- Pb3HfZr2O9 in P3m1, +1.5% biaxial strain in the (0001) plane: SevenNet-l3i5 (machine-learned potential) energy relative to the unstrained structure 4.999 meV per atom, average of the two in-plane principal stresses (tension taken as positive) 3.506 GPa
- manganese gallium nitride in Pm-3m: DFT-PBEsol net spin moment 0.56 μB/atom
- ordered Hg0.25Cd0.75S0.5Se0.5 in P3m1: Stillinger-Weber (force field) elastic stiffness c44 28.70 GPa, Voigt-Reuss-Hill Poisson ratio ν_VRH 0.270, polycrystalline longitudinal sound velocity 4.092 km/s, transverse sound velocity v_t of the polycrystalline aggregate 2.295 km/s, Debye temperature from elastic wave velocities 255.7 K
- lead cadmium sulfide PbCdS2 in P3m1: DFT-PBE formation energy per atom -0.53 eV per atom
- S2Se4Ta3, 2D sheet: DFT-PBE electronic density of states near the Fermi level (within about 0.2 eV) 0.495 states/eV per atom
- YAlO3 in I4/mcm: mBJ harmonic average of the effective mass of holes over crystal directions 2.286 mₑ
- ordered Ta0.5Nb0.5C in P4/mmm: TPSS formation energy per atom -0.70 eV per atom
- rubidium cadmium bromide in Pm-3m: GW (G0W0@PBE) theoretical smallest valence-to-conduction band gap at the same k-point 2.769 eV
- lithium carbide LiC in Immm, biaxial ε_∥ = +1%, (010) plane: HSE06@PBE theoretical bandgap energy 4.60 eV
- Mg3Sb2 in P-3m1: r2SCAN+D3(BJ) theoretical bandgap energy 0.53 eV [lab value: band gap 0.8 eV]
- CuGeO2 in Cmc2_1: DFT-PBEsol (remark: doubtful: it relaxed to a cell whose proportions differ from the given one's by over 8%) theoretical bandgap energy 0.00 eV
- Al2SiO5 in C2/c: SevenNet-l3i5 (machine-learned potential) total energy with respect to the P-1 structure 78.06 meV per atom